Simulation summary

Formula; Space group; System; experimental value; Method; Remark; Highest Γ-point phonon frequency [1/cm]
Nb-Co-Ni compound NbCo2Ni; Pmm2; -; -; PET-OMat-S (machine-learned potential); without LO-TO splitting; 255
potassium scandium titanium oxide (KScTi2O6); Amm2; -; -; MACE-MPA-0+D3(BJ) (machine-learned potential); without LO-TO splitting; 814
AgHF2; R-3m; -; -; PBE; "doubtful; without LO-TO splitting"; 1305
sodium titanium molybdenum oxide (Na2TiMoO6); P4/mmm; -; -; MACE-MPA-0 (machine-learned potential); without LO-TO splitting; 815
sodium lithium sulfide (Na3LiS4); P-3m1; -; -; SevenNet-l3i5+D3(BJ) (machine-learned potential); without LO-TO splitting; 407
vacancy-ordered double perovskite Rb2PtBr6; -; -; -; PBE; without LO-TO splitting; 222
rock-salt PbSe; Fm-3m; -; zone-centre TO phonon 44 cm⁻¹ (NaCl type, 77 K); r2SCAN+rVV10; without LO-TO splitting; 45
zinc-blende BeS; F-43m; -1% axial strain in the [001] direction; -; PBEsol+D3(BJ)-ATM; without LO-TO splitting; 599